Simulation summary

At the GGA-PBEsol level, Gd-doped polar orthorhombic HfO$_2$ (Pca2₁) with Gd on 6.25% of cation sites and charge-compensating vacancies on 1.56% of O sites ((111) film at -2% biaxial strain, one quasi-random Hf30Gd2O63 cell, lowest unconstrained path found for polarization reversal in 32 formula units) (remark: not checked against measurements) shows a ferroelectric switching barrier of 36.1 meV per formula unit.